Calculated properties

compound & space group & system & functional & remark & result & measured \\
\hline
LaMo$_2$B$_2$N & I4/mmm, No. 139 & - & PBEsol+DMFT & - & largest lasting moment of a d shell in the paramagnet 0.077 μB; largest instantaneous moment of a d shell 1.731 μB; mass enhancement of the quasiparticles 1.075 & - \\
δ-AuSn & P63/mmc & - & r2SCAN & - & lattice constant a 4.358 Å; lattice constant c 5.582 Å; density 11.42 g/cm³; mean distance to the nearest neighbour 2.834 Å; longest distance from Au to its first shell of neighbours 2.877 Å & a = 4.32 Å (NiAs type), density 11700 kg/m³ (δ) \\
AgMnSe$_2$ & I$\bar{4}$2d, No. 122 & - & HSE06 & not the ground state & calculated band gap 0.00 eV & - \\
Li$_2$LaYTe$_4$ & P2/m, No. 10 & - & r2SCAN & - & lowest optical phonon at the zone centre (negative if imaginary) 45.75 cm⁻¹; mean electronic relative permittivity 7.250; long-wavelength refractive index (mean over directions) 2.693 & - \\
Mg2Cl3Br & Pmm2 & - & LDA & - & volume 24.9 Å³ per atom & - \\
Cs$_3$Cu$_3$As$_2$ & R$\bar{3}$m, No. 166 & - & LDA & doubtful & mean electron effective mass 0.44 electron masses & - \\
MgHf$_4$InC$_2$ & P$\bar{6}$m2, No. 187 & - & PBEsol & - & volume 17.6 Å³ per atom & - \\
Bi$_2$ScAlO$_6$ & R3, No. 146 & (0001) plane strained biaxially by +1.5%, remaining dimensions unchanged & N12 & - & calculated smallest direct gap 3.206 eV & - \\
Mg2Ta2Ti & I4/mmm & - & WC & - & volume 18.5 Å³ per atom & - \\
ZnGa$_2$SiN$_4$ & I$\bar{4}$2m, No. 121 & constrained to the ZnIn$_2$SiN$_4$ lattice & PBEsol & without LO-TO splitting & highest zone-center phonon frequency 651 cm⁻¹ & - \\
LiO$_2$Cl & Cmcm, No. 63 & - & DD-r2SCANH & - & calculated band gap 7.09 eV & - \\
BaO (barium oxide) & P4$_2$/mnm, No. 136 & - & r2SCAN+SOC & - & volume 27.0 Å³ per atom & - \\
Ni$_2$PdSe$_4$ & Cmmm, No. 65 & - & r2SCAN+rVV10 & - & formation energy -0.23 eV per atom & - \\
GaAl$_2$PSb$_2$ & P3m1, No. 156 & +2.4% biaxial strain parallel to (0001) & r2SCAN & - & lowest optical phonon at the zone centre (negative if imaginary) 50.46 cm⁻¹; mean lattice thermal conductivity at 300 K 15.61 W/(m K); lattice thermal conductivity across the c axis at 300 K 15.58 W/(m K); lattice thermal conductivity along the c axis at 300 K 15.65 W/(m K); mean lattice thermal conductivity at 300 K with a single isotope of each element 15.90 W/(m K) & - \\
BeCdZn$_2$S$_4$ & R3m, No. 160 & - & PBEsol & - & mean electron effective mass 0.20 electron masses & - \\
SrZn$_2$Cl$_5$F & Cm, No. 8 & - & HSE06 & - & calculated band gap 5.76 eV & - \\